{"formula": "reaction Ir(EtCp)(chd)(g) + 3/4 O2(g) → Ir(s) + cyclo[C(CHCH3)CHCHCHCH](g) + C6H6(g) + 3/2 H2O(g)", "case": "chd: 1,3-cyclohexadiene", "xc": "CCSD(T) with measured sublimation enthalpies", "ΔH_rxn(298 K) [eV]": -2.82}